At the DFT-LDA level, Sr$_{2}$PBr (R-3m) shows an average electron effective mass of 0.43 m_0. According to r²SCAN, elpasolite cesium sodium yttrium fluoride (Fm-3m) has an average electron effective mass of 0.46 m_0. According to r²SCAN+D4, rock-salt sodium fluoride (Fm-3m) (-2% uniaxial strain along [110]) has an average electron effective mass of 0.57 m_0. At the GGA-PBE level, lithium oxide (Fm-3m) (+2% biaxial strain in the (001) plane) shows an average electron effective mass of 0.60 m_0. According to GGA-PBEsol, GaAl$_{2}$P$_{2}$N (I-4m2) has an average electron effective mass of 0.11 m_0. According to GGA-PBE, antifluorite lithium selenide (Fm-3m) has an average electron effective mass of 0.38 m_0. At the SCAN level, rhombohedral germanium telluride (-0.8% biaxial strain in the (0001) plane) shows an average electron effective mass of 0.08 m_0. Experiment gives unstrained SiC (zincblende, F-43m) an electron mass of 0.31 m_e. At the PBE+D2 level, 3C-silicon carbide (+3.6% shear strain between [001] and [110]) (remark: doubtful) shows an average electron effective mass of 0.29 m_0. According to GGA-PBEsol, SnSiO$_{4}$ (Cmmm) has an average electron effective mass of 0.27 m_0. At the DFT-LDA level, half-Heusler TiNiGe (F-43m) shows an average electron effective mass of 0.87 m_0. At the DFT-LDA level, bromellite (beryllium oxide) shows an average electron effective mass of 0.67 m_0. At the DFT-LDA level, Li3Sb (Fm-3m) (+1.6% biaxial strain in the (001) plane, other dimensions held) shows an average electron effective mass of 0.38 m_0. At the mBJ level, YGaN2 (P3m1) (-1.5% biaxial strain in the (11-20) plane) shows an average electron effective mass of 0.23 m_0. At the GGA-PBE level, K4Br3Cl (Pm-3m) shows an average electron effective mass of 0.41 m_0. Measurements on unstrained GaAs (F-43m) find an electron mass of 0.067 m_e (bulk). According to PBE+D3(BJ), zinc-blende GaAs (F-43m) (+2.25% shear strain between [110] and [001]) has an average electron effective mass of 0.02 m_0. At the r²SCAN level, ZrGeC$_{2}$ (R3m) shows an average electron effective mass of 0.43 m_0.